Calculated properties

Compound  System  Method  Remark  Result
amorphous HfO2 surface bearing 6.7 OH groups per nm²  reaction O-H* + Hf(NMe2)4 → O-Hf(NMe2)3* + HNMe2 (Hf(NMe2)4 = tetrakis(dimethylamido)hafnium) at a full inhibitor layer of HCOOH (bound by HCOOH + OH* → CHO2* + H2O; 6.7 per nm²), less one molecule per cell,, 1.19 nm² cell, gas at 10 Pa  transition-state theory on optB88-vdW//r2SCAN+rVV10  not checked against measurements; a lower path may exist; an unconfirmed saddle; one patch of a glass that a learned potential made; other bonds change too; the inhibitors move aside, over an unknown barrier; with estimated vibrations  Ea(from adsorbed state, 250 °C) in the Arrhenius rate law 0.28 eV; lg(k/s⁻¹) for the reaction starting from the adsorbed state, 250 °C 10.4; log kb (base 10, backward reaction, s⁻¹) at 250 °C 11.6; log10 γ (γ = reaction probability per collision) at 250 °C -1.0
Cu (111), bare  reaction [C5H4N]* + Ru(PhEt)(Et-chd) → [C5H4N]Ru(PhEt)* + Et-chd (Ru(PhEt)(Et-chd) = (1-ethyl-1,4-cyclohexadiene)(ethylbenzene)ruthenium) at a full inhibitor layer of pyridine (bound by pyridine → C5H4N* + ½ H2; 4.7 per nm²), less one molecule per cell,, 1.48 nm² cell, gas at 10 Pa  transition-state theory on rev-vdW-DF2//r2SCAN+rVV10  not checked against measurements; from a constrained structure, not a true saddle; with estimated vibrations  Ea(from adsorbed state, 250 °C) in the Arrhenius rate law 2.81 eV; lg(k/s⁻¹) for the reaction starting from the adsorbed state, 250 °C -11.2; log10 γ (γ = reaction probability per collision) at 250 °C -23.7
hexagonal La2O3(0001) surface with a hydroxyl density of 10.0 OH/nm²  reaction O-H* + HfCl4 → O-HfCl3* + HCl at a full inhibitor layer of aniline (bound by aniline + OH* → C6H6N* + H2O; 3.3 per nm²), less one molecule per cell,, 1.20 nm² cell, gas at 10 Pa  transition-state theory on rev-vdW-DF2//r2SCAN+rVV10  not checked against measurements; from a constrained structure, not a true saddle; the slab has a lower form; the surface has many forms, and lower ones may exist; the true top may be higher; with estimated vibrations  Ea(from adsorbed state, 250 °C) in the Arrhenius rate law 0.60 eV; lg(k/s⁻¹) for the reaction starting from the adsorbed state, 250 °C 9.2; log10 γ (γ = reaction probability per collision) at 250 °C 0.0
β-Si3N4(0001) with 6.0 OH and 6.0 NH per nm², carrying the product of O-H* + Ru(dmpd)2 → O-Ru(dmpd)* + Hdmpd  reaction Ru(dmpd)* + H2 → RuH* + Hdmpd, 1.50 nm² cell, gas at 10 Pa  transition-state theory on r2SCAN+rVV10  not checked against measurements; a spin crossing wasn't calculated; the precursor's own reaction is doubtful; the saddle may be that of another motion; the slab has a lower form  Ea(from adsorbed state, 250 °C) in the Arrhenius rate law 0.42 eV; log10 of the prefactor of the reaction from the adsorbed state in s⁻¹ at 250 °C 13.9; lg(k/s⁻¹) for the reaction starting from the adsorbed state, 250 °C 9.9; log kb (base 10, backward reaction, s⁻¹) at 250 °C 11.4; lg(rf / s⁻¹) per site, reverse reaction excluded, T = 250 °C 1.3
pristine TiN(100)  reaction Mo(CO)6 → Mo(CO)5* + CO* at a full inhibitor layer of CF3COOH (bound by CF3COOH → C2O2F3* + ½ H2; 5.6 per nm²), less one molecule per cell,, 1.78 nm² cell, gas at 10 Pa  transition-state theory on rev-vdW-DF2//r2SCAN+rVV10  not checked against measurements; from a constrained structure, not a true saddle; with estimated vibrations  Ea(from adsorbed state, 250 °C) in the Arrhenius rate law 1.24 eV; lg(k/s⁻¹) for the reaction starting from the adsorbed state, 250 °C -1.3; lg(rf / s⁻¹) per site, reverse reaction excluded, T = 250 °C -9.8
methylated amorphous SiO2 (a model of SiOCH), with 2.8 Si-CH3 and 1.4 OH per nm²  reaction [C7H18NO2Si]* + Ru(tmm)(CO)3 → [C7H18NO2Si]Ru(tmm)(CO)2* + CO (Ru(tmm)(CO)3 = tricarbonyl(trimethylenemethane)ruthenium) at a full inhibitor layer of (3-aminopropyl)triethoxysilane (bound by APTES + H* → SiC7H18NO2* + C2H6O; 0.7 per nm²), 1.45 nm² cell, gas at 10 Pa  transition-state theory on ωB97M-V//r2SCAN+rVV10  not checked against measurements; an unconfirmed saddle; one patch of a glass that a learned potential made; the slab may have a lower form; with estimated vibrations  Ea(from adsorbed state, 250 °C) in the Arrhenius rate law 1.83 eV; lg(k/s⁻¹) for the reaction starting from the adsorbed state, 250 °C -4.6; log kb (base 10, backward reaction, s⁻¹) at 250 °C 1.1; log10 γ (γ = reaction probability per collision) at 250 °C -16.3
W (110), bare  reaction Ru(EtCp)2 → C14H17Ru* + H* (by C-H scission; Ru(EtCp)2 = bis(ethylcyclopentadienyl)ruthenium) at a full inhibitor layer of aniline (bound by aniline → C6H6N* + ½ H2; 2.7 per nm²), less one molecule per cell,, 1.48 nm² cell, gas at 10 Pa  transition-state theory on r2SCAN+rVV10  not checked against measurements; a higher saddle may lie on the way; a spectator ligand has slipped on or left its metal; an unconfirmed saddle; with estimated vibrations  Ea(from adsorbed state, 250 °C) in the Arrhenius rate law 0.47 eV; log10 of the prefactor of the reaction from the adsorbed state in s⁻¹ at 250 °C 12.6; lg(k/s⁻¹) for the reaction starting from the adsorbed state, 250 °C 8.1; log kb (base 10, backward reaction, s⁻¹) at 250 °C 4.3; log10 γ (γ = reaction probability per collision) at 250 °C -0.6
Ru (0001), bare  reaction [C8H17S]* + Ru(EtCp)2 → EtCp* + [C8H17S]Ru(EtCp) (Ru(EtCp)2 = bis(ethylcyclopentadienyl)ruthenium) at a full inhibitor layer of 1-octanethiol (bound by OctSH → C8H17S* + ½ H2; 5.7 per nm²), 1.57 nm² cell, gas at 10 Pa  transition-state theory on r2SCAN+rVV10  not checked against measurements; an inhibitor lifts off the surface, over an unknown barrier; from a constrained structure, not a true saddle; with estimated vibrations  Ea(from adsorbed state, 250 °C) in the Arrhenius rate law 7.76 eV; log10 of the prefactor of the reaction from the adsorbed state in s⁻¹ at 250 °C 12.8; lg(k/s⁻¹) for the reaction starting from the adsorbed state, 250 °C -61.9; log10 γ (γ = reaction probability per collision) at 250 °C -76.9
Mo (110), bare  reaction Mo(CO)6 → Mo(CO)5* + CO* at a full inhibitor layer of N,N-dimethylaniline (bound by PhNMe2 → C8H10N* + ½ H2; 2.0 per nm²), less one molecule per cell,, 1.54 nm² cell, gas at 10 Pa  transition-state theory on optB88-vdW//r2SCAN+rVV10  not checked against measurements; an unconfirmed saddle; with estimated vibrations  Ea(from adsorbed state, 250 °C) in the Arrhenius rate law 0.36 eV; lg(k/s⁻¹) for the reaction starting from the adsorbed state, 250 °C 9.7; log kb (base 10, backward reaction, s⁻¹) at 250 °C 7.4; lg(rf / s⁻¹) per site, reverse reaction excluded, T = 250 °C 4.2
amorphous Al2O3 surface bearing 7.2 OH groups per nm²  reaction O-H* + Hf(OiPr)4 → O-Hf(OiPr)3* + iPrOH (Hf(OiPr)4 = tetraisopropoxohafnium), 2.22 nm² cell, gas at 10 Pa  transition-state theory on HSE06-D3(BJ)//r2SCAN+rVV10  r2SCAN+rVV10 missed its lab check on sticking probabilities; a lower path may exist; includes a surface proton's move; one patch of a glass that a learned potential made; the slab has a lower form  Ea(from adsorbed state, 250 °C) in the Arrhenius rate law 0.35 eV; lg(k/s⁻¹) for the reaction starting from the adsorbed state, 250 °C 9.2